PBEsol ΔSCF on r2SCAN+rVV10 geometries predicts that a C atom (in C6H7; bonded to 3 H and C) of reacted Pt(MeCp)Me3 (split into C3H9Pt (on Si and Ti) and C6H7 (on Ti)) on bare C54-phase TiSi2(001) (adsorption density 0.64 nm⁻²) (remark: not checked against measurements; the thin slab distorts; the surface is metastable, as it has a lower form; other products may be lower) has a core-level C 1s binding-energy shift (relative to C bonded to 3 H and C in gaseous Pt(MeCp)Me3, after adding the adsorbate-free surface's work function) of -1.76 eV.
scalar-relativistic r2SCAN predicts that an isolated pair of neutral La and Os atoms (lowest electronic state found) has an energy of the highest occupied orbital at an internuclear distance of 0.4 Å of -3.99 eV, an energy of the highest occupied orbital at an internuclear distance of 0.45 Å of -3.97 eV, an energy of the highest occupied orbital at an internuclear distance of 0.5 Å of -3.28 eV, an energy of the highest occupied orbital at an internuclear distance of 0.6 Å of -3.43 eV, an energy of the highest occupied orbital at an internuclear distance of 0.7 Å of -3.91 eV and an energy of the highest occupied orbital at an internuclear distance of 0.8 Å of -2.18 eV.
HSE06 on r2SCAN geometries predicts that a Zn atom (neighbours O at 1.96, 2.00 and 2.00 Å; H at 1.64 Å; nearest metal Zn at 2.89 Å; 1.64 Å from the defect) at an O vacancy holding two H (charge 0; as two H on metals; the missing O was bonded to 1 Ga and 3 Zn; nearest metals Zn at 1.7 Å, Zn at 1.9 Å, Zn at 1.9 Å, Ga at 2.4 Å and In at 3.5 Å) in amorphous In-Ga-Zn-O (In:Ga:Zn = 1:2:1) (remark: such values missed their lab check; a learned potential made the glass; includes a lasting rearrangement of the glass) has a nuclear quadrupole coupling constant C_Q of ⁶⁷Zn of 17.4 MHz and an EFG asymmetry parameter η of 0.84.
PBEsol predicts that diffusion of the Si vacancy along the Σ11 (113)[1-10] symmetric tilt grain boundary in fluorite NiSi2 (remark: not checked against measurements) has a segregation energy referenced to the identical defect in bulk NiSi2 (negative values favor segregation) of -0.47 eV.